| crystal | symmetry | case | theory | ¹⁷O HFC principal value A_ii (lowest in magnitude) [MHz] | intermediate-magnitude principal value of the ¹⁷O hyperfine tensor [MHz] | ¹⁷O HFC principal value A_ii (greatest in magnitude) [MHz] | core-polarization contribution to the ¹⁷O isotropic hyperfine coupling constant [MHz] |
|---|---|---|---|---|---|---|---|
| monoclinic HfO₂ | P2₁/c | tungsten substitutional on hafnium paired with a tin substitutional on hafnium, charge +1, spin 1/2, about C1 symmetry, nucleus: O with 1 W at 1.93 Å and 2 Hf at 2.17 Å, 1.93 Å from the atom with the most spin | HSE | 7.16 | -8.69 | 12.1 | 1.17 |